DFT results

| compound | system | theory | Al–As(leaving group) distance [Å] |
|---|---|---|---|
| solute AlCl2(H2O)-AsH2 in liquid H2O | reactant, before attack at the bond written as a dash | B3LYP-D4/C-PCM | 2.432 |